formula; symmetry; case; theory; remark; result
the aqueous cleavage of the Ge-Si bond of Ge(SiH3)3-SiH3 (a cluster model of SiGe) by F⁻ with NH4⁺; -; 3 further explicit waters, etchant at 1 mol/L, its parts already together, direct path with no adduct; ωB97M-V/SMD//B3LYP-D4; this method missed its lab check; "ΔG of the reactant complex vs. separated reactants (25 °C) 30.6 kJ mol⁻¹; Gibbs energy of the first transition state relative to the separated reactants (Ge-F forms, Ge-O forms and Ge-Si breaks, 25 °C) 190.1 kJ/mol; ΔG(INT) relative to isolated reactants (bond cleaved, new group on central atom, T = 25 °C) 181.6 kJ mol⁻¹; Gibbs free energy change from the isolated reactants to the second transition state (hydrogen transfer) at 25 °C 191.3 kJ mol⁻¹; Gibbs free energy of the product complex relative to the separated reactants at 25 °C 69.3 kJ mol⁻¹"
amorphous form of Ga2O3; -; "Ga atom (neighbours O at 1.84, 1.84, 1.92, 1.94 and 2.10 Å; nearest metal Ga at 2.91 Å; 4.92 Å from the defect) at an O vacancy holding one H (charge 0; as H on metal; the missing O was bonded to 3 Ga; nearest metals Ga at 1.9 Å, Ga at 2.1 Å, Ga at 2.3 Å, Ga at 3.1 Å and Ga at 3.1 Å)"; r²SCAN; "a learned potential made the glass; this form is never the stable one in HSE06"; "local s spin magnetization inside the PAW sphere 0.009 electrons; l = 1 projected spin population in the atom's PAW augmentation sphere 0.007 electrons; local d spin magnetization in the PAW sphere 0.002 electrons"
Co35Ta65 with an amorphous structure; -; melt-quench structure, spins initialised parallel; LDA on PBEsol geometries; a learned potential made the glass; "mean magnitude of the local magnetic moments 0.00 μ_B; largest per-atom magnetic moment in magnitude 0.00 μ_B"
amorphous Ga-Zn-O with Ga:Zn = 1:1; -; Ga atom (bonded to 4 O at 1.82 to 1.89 Å), sample 8, generated by quenching, no defect introduced; LAK on r2SCAN geometries; "such values missed their lab check; a learned potential made the glass"; gallium-71 quadrupolar coupling C_Q 18.7 MHz
the reaction CCO* → C2* + O* on Mo(321) precovered with 18.9 O per nm²; -; 1.11 nm² cell; r2SCAN+rVV10//rev-vdW-DF2; "the same calculation in rev-vdW-DF2 missed its lab check on clean surfaces' barriers; the surface itself rearranges; the layer rearranges into a lower form than its reference; an adsorbed state may be short-lived; the layer has a lower arrangement that the search missed; the barrier may be too high, as the path starts above the reactants' lowest state; counts from the reactant's rearranged layer; the top may be too high, as its layer is in a higher form than the reactant's; may include a further rebuilding of the surface"; forward activation barrier from the adsorbed reactant 3.39 eV
cubic In2O3; -; nearest-neighbor Mg_In–V_In pair, 6-fold O-coordinated In site (mean distance 2.18 Å) and 6-fold O-coordinated In site (mean distance 2.19 Å), total magnetic moment 2 μB for q = 0 and 1 μB for q = -1; HISS; "the host also self-traps holes; such values missed their lab check"; Eem for hole capture at q = -1 (vertical, if radiative) 0.44 eV
hydroxylated m-ZrO2(-111) (2.3 terminal OH, 2.3 bridging OH and 2.3 H2O per nm²); -; reaction O-H* + Hf(NEtMe)4 → O-Hf(NEtMe)3* + HNEtMe (first ligand exchange), cell cross-section 1.33 nm² parallel to the surface; ωB97M-V//r2SCAN+rVV10; "r2SCAN+rVV10 missed its lab check on barriers; a higher saddle may lie on the way; the saddle covers only a later part of the step; the saddle covers only part of the step"; backward barrier from the adsorbed products 0.81 eV
amorphous In-Ga oxide (In:Ga = 3:1); -; "In atom (neighbours O at 2.19, 2.21, 2.21, 2.22 and 2.23 Å; H at 1.78 Å; nearest metal In at 3.11 Å; 1.78 Å from the defect) at an O vacancy with one H 3.6 Å away (charge -1; as H on metal; the missing O was bonded to 3 In and 1 Ga; the metals nearest to the vacant site are Ga at 1.3 Å, In at 1.7 Å, In at 2.6 Å, In at 2.6 Å and In at 3.7 Å)"; HSE06 ΔSCF on r2SCAN geometries; "not checked against measurements; a learned potential made the glass; metals trap two of the electrons, and in HSE06 such forms are almost never as stable as charge +1; without the cell's charged background, about 0.2 eV higher per unit of positive charge"; core-electron binding energy shift ΔCEBE of In 3d from the In mean in the defect-free film -0.06 eV
amorphous ZrSiO4 network; -; one N2 molecule, at one cell's bottleneck, in a ring of 1 Zr, 6 Si and 7 O atoms, centred 1.69 Å from the nearest atom of the undisturbed glass, closest contact N to O 2.46 Å; r2SCAN on r2SCAN+rVV10 geometries; "not checked against measurements; a learned potential made the glass"; "overall permeation barrier along the optimal minimum-energy path (MEP) through the glass, referenced to the isolated gas species 2.29 eV; activation energy for diffusion, from the most stable site to the top of the easiest path through the glass 2.20 eV"
amorphous 1:3:2 indium-gallium-zinc oxide; -; "In atom (bonded to 5 O; to 6 O without the defect; 2.25 Å from the defect) at an O vacancy (charge +2; the missing O was bonded to 1 In and 2 Ga; nearest metals In at 2.2 Å, Ga at 2.4 Å, Ga at 2.8 Å, Ga at 2.9 Å and Zn at 3.0 Å)"; r²SCAN; "not checked against measurements; a learned potential made the glass; without the cell's charged background, about 0.2 eV higher per unit of positive charge; with the core hole its sign may differ"; "initial-state contribution to the In 1s binding energy shift from the average over In atoms in the defect-free film 0.34 eV; initial-state indium 1s core-electron binding energy minus that of the same atom without the defect 0.30 eV"
an O vacancy with added H near the interface of SiO2 on the polar faces of GaN; -; 5.8 Å into the amorphous SiO2 from interface 1, the Ga face, (0001), of GaN against SiO2; TASK; "one site in one model; shallow levels aren't counted; the passivant doesn't stay bonded at the defect; the defect moves or rebonds away from this site"; "q(EF = E_VBM), GaN 3 e; stable charge state at the CBM of GaN -1 e"
HfZrO4; Pc; Sb on Hf's site, net spin 1 μB at charge -4 and 0 μB at charge -5; HISS; "one charge is never the lowest (negative U); the same atoms are lower as another defect; an unsure charge correction; this method missed its lab check"; "trap level Et − Ev (−4/−5) 5.48 eV; trap depth Ec − Et (−4/−5) 1.01 eV"
α-cristobalite SiO2(101) with a single-silanol density of 4.9 nm⁻²; -; "band of the O-H stretch of OH bonded to Hf (the lower in wavenumber of 2 such; one mode per cell) at the reacting site after the step O-HfCl2(OH)* + H2O → O-HfCl(OH)2* + HCl (earlier: HfCl4 binds at O-H and loses Cl as HCl, then H2O replaces the grafted group's Cl with OH, releasing HCl), cell covering 1.6 square nanometres"; rev-vdW-DF2; the product may have lower forms; mean internuclear distance r of the bonds taking part in the stretch 0.972 Å
zircon-type HfSiO4; -; nearest-neighbor Si_Hf–Si_Hf pair, charge -1, spin 1/2, about C1 symmetry, nucleus: Hf with 8 O at 2.06 to 2.31 Å, 3.19 Å from the atom with the most spin; HSE; "this charge is never the stable one; the isotropic part lacks core polarization"; "isotropic component of the ¹⁷⁷Hf hyperfine tensor 1.20 MHz; axial part (A∥ − A_iso)/2 of the ¹⁷⁷Hf hyperfine tensor 0.16 MHz"
BN; #216; H_N, 1 x 10^20 uncharged defects per cm³, hydrogen relaxed away from the ideal site; r2SCAN + T-matrix and Boltzmann transport; this method missed its lab check; "lattice thermal conductivity κL at 200 K 459 W/m·K; lattice thermal conductivity κL at 400 K 242 W/m·K; lattice thermal conductivity κL at 600 K 209 W/m·K"
gaseous YCl2(OiPr); -; name: dichloro(isopropoxo)yttrium; G0W0@ωB97X-D3(BJ)//ωB97X-D3(BJ); not checked against measurements; "vertical ionization energy from occupied level 1 (counted from the HOMO, degenerate levels as one) 10.7 eV; vertical ionization energy from occupied level 2 (counted from the HOMO, degenerate levels as one) 11.4 eV; vertical ionization energy from occupied level 3 (counted from the HOMO, degenerate levels as one) 11.5 eV; vertical ionization energy from occupied level 4 (counted from the HOMO, degenerate levels as one) 11.9 eV; vertical ionization energy from occupied level 5 (counted from the HOMO, degenerate levels as one) 12.3 eV; vertical ionization energy from occupied level 6 (counted from the HOMO, degenerate levels as one) 13.2 eV"
zinc telluride ZnTe; #216; nearest-neighbor V_Te–H_i pair, charge +1, C2v symmetry, local vibrational mode: the highest of 4 found about its light atoms, an asymmetric Zn-H-Zn stretch; r²SCAN; -; "proportion of the vibrational mode's kinetic energy localised on the hydrogen of the defect 1; angle between ⟨110⟩ and the displacement of the defect H atom 0 °"
RuSi; Pm-3m; In on Si's site; optB86b-vdW on r2SCAN geometries; not checked against measurements; dissolution energy of In with elemental bulk In and Si as reference states 1.98 eV
CF2CCHCCF adsorbed on θ-CuAl2(101) (Al/Cu-terminated); -; -; optB88-vdW//rev-vdW-DF2; the same calculation in rev-vdW-DF2 missed its lab check; "energy of adsorption (negative = exothermic) -3.96 eV; formation energy w.r.t. HF(g) + CH4(g) + H2(g) 8.53 eV"
one argon atom introduced into the amorphous Ta2N structure; -; in one cell, at the most stable site, with nearby atoms Ta 2.55, N 2.60, Ta 2.64, N 2.65, Ta 2.69, N 2.73, N 2.80, Ta 3.01, Ta 3.05, Ta 3.20 Å away; r²SCAN; "a most stable site has a host atom moved to another place, and a lower one may have been missed; a learned potential made the glass"; "AIM charge of Ar -0.18 e; approximate volume change per added Ar atom 19.9 Å³; maximum atomic displacement in the host (occurring for N) 2.15 Å"
Si-rich hydrogenated amorphous silicon nitride (a-SiN:H, 13 at.% H, Si52N56H16 supercell); -; reaction Si-Si + H2 → Si-H + H-Si of one molecule with one Si-Si bond, one bond (d = 2.37 Å) picked for its low-lying product, attacked Si with 3 N and 1 Si neighbours, leaving Si with 3 N and 1 Si neighbours at 98°, 98°, 117° to the bond; transition-state theory on r2SCAN+rVV10; "not checked against measurements; the glass is a bond-switching model; the highest of 2 saddles; no tunnelling or back reaction"; "log10 of the pre-exponential factor in s⁻¹ at 25 °C, including the zero-point contribution 9.3; base-10 logarithm of the unimolecular rate constant in s⁻¹ for reaction of the pre-reactive complex at 400 °C -13.4; log10 per-bond rate (s⁻¹, equilibrated with 1 bar of gas, 400 °C) -18.0; log10 of the pre-exponential factor in s⁻¹ at 400 °C, including the zero-point contribution 10.2; base-10 logarithm of the unimolecular rate constant in s⁻¹ for reaction of the pre-reactive complex at 900 °C -3.2; log10 per-bond rate (s⁻¹, equilibrated with 1 bar of gas, 900 °C) -7.6"
reaction NiCp(NO)* → Ni(NO)* + (Cp)* on Ni/Si-terminated NiSi(111) precovered with 2.6 N(CH3)2 per nm²; -; 1.16 nm² of surface per periodic cell; harmonic transition-state theory on optB88-vdW//rev-vdW-DF2; "the same calculation in rev-vdW-DF2 missed its lab check on clean surfaces' barriers; the layer rearranges into a higher form than its reference, and a lower one may exist; an adsorbed state may be short-lived; the path may rise further; only an estimate, as no saddle converged; may be too fast, as any rise to the separated fragments isn't counted"; "log10 of the forward rate constant in s⁻¹ at 200 °C -3.8; log10 of the forward rate constant in s⁻¹ at 300 °C -1.0; log10 of the forward rate constant in s⁻¹ at 400 °C 1.0"
amorphous Ga-Zn-O with Ga:Zn = 2:1; -; "Ga atom (bonded to 4 O; 3.56 Å from the defect) at an O vacancy (charge +2; the missing O was bonded to 2 Ga and 1 Zn; nearest metals Zn at 2.2 Å, Ga at 2.7 Å, Ga at 3.3 Å, Ga at 3.5 Å and Zn at 3.5 Å)"; HSE06 on r2SCAN geometries; "such values missed their lab check; a learned potential made the glass"; gallium-71 quadrupolar coupling C_Q -12.4 MHz
rutile SnO2; #136; vanadium substituting for Sn, charge 0, spin 1/2, about D2h symmetry, nucleus: Sn with 6 O at 2.05 to 2.08 Å, 3.17 Å from the atom with the most spin, mean of 2 alike; PBEsol on HSE06 geometries; -; spin density integrated over the atom's Voronoi cell 0.020 electrons